{"formula": "(100) Zn₅SeTe₄ surface", "sg": "I-4", "case": "slab thickness = 18.9 Å", "xc": "PBEsol", "specific surface energy [J m⁻²]": 0.6}
{"formula": "Mg₆CoNi₂", "sg": "P2", "xc": "PBEsol", "crystal density [g/cm3]": 3.577, "⟨dNN⟩ [angstrom]": 2.613, "lattice parameter along the a axis [angstrom]": 5.120, "b [angstrom]": 13.10, "unit cell dimension c [angstrom]": 5.127, "angle between the a and c axes of the conventional cell [degrees]": 119.6}